Computed values

## Ca4MgAl2Si3O14 (P1)
r²SCAN+rVV10 results
bulk modulus: 103 GPa

## (10-10) 6H-perovskite Ba3NiIr2O9 surface
r²SCAN results
adsorption energy of H by r2SCAN: -1.308 eV
adsorption energy of CO by r2SCAN: -1.07 eV
adsorption energy of H less that of CO by r2SCAN: -0.24 eV

## (11-20) gamma-MoC surface (P-6m2)
r²SCAN results
surface energy: 3.57 J/m²

## Hg2Cd3SeS4 (I-4m2), substitutional bismuth impurity at the sulfur site
r²SCAN+rVV10, against HSE06's band edges results
defect's donor level, below the conduction-band bottom: 0.40 eV
defect's acceptor level, above the valence-band top: 0.84 eV
defect's deepest level, from the nearer band edge: 0.40 eV
peak of the defect's emission: 0.55 eV
defect's classical barrier to capture: 0.27 eV

## Mg5ZnO6 (C2/m)
DD-r²SCANH with spin-orbit coupling results
calculated band gap: 7.34 eV

## wurtzite MgSe (P63mc)
G0W0 from r²SCAN (with r²SCAN's spin-orbit coupling added) results
calculated least direct gap by G0W0 with spin-orbit coupling: 4.46 eV
calculated excess of the least direct gap over the band gap by G0W0 with spin-orbit coupling: 0.00 eV

## La4AgO7 (C2/m)
r²SCAN+rVV10 results
volume: 15.6 Å³ per atom

## Sr2Sb2O7 (P-1)
r²SCAN results
volume: 16.1 Å³ per atom

## Li5Ti7O16 (Pnnm)
r²SCAN results
density: 3.56 g/cm³
energy above competing phases: -1 meV/atom
cohesive energy: 6.15 eV/atom

## (1 2 0) Hf4TaN4 surface (I4/m), slab: large
RPBE results
adsorption energy of H by RPBE: -1.45 eV

## PbYCuS3 (Pnma)
r²SCAN+rVV10 results
bulk modulus: 64 GPa

## Tl2Ni3S4 (Fmmm)
r²SCAN+rVV10 results
calculated least direct gap: 0.66 eV